Simulation summary

| Compound | Symmetry | Functional | Voigt–Reuss–Hill shear modulus [GPa] | Hill-averaged Young's modulus [GPa] | Polycrystalline Poisson's ratio ν (Hill average) | Longitudinal acoustic velocity (polycrystalline average) [km s⁻¹] | Transverse wave speed cT in a polycrystalline solid [km s⁻¹] | Debye temperature from elastic constants [K] |
|---|---|---|---|---|---|---|---|---|
| Ga2Ta4N | Pbam, #55 | PET-MAD-S 1.6 (machine-learned potential) | 99.15 | 252.1 | 0.271 | 4.824 | 2.702 | 360.5 |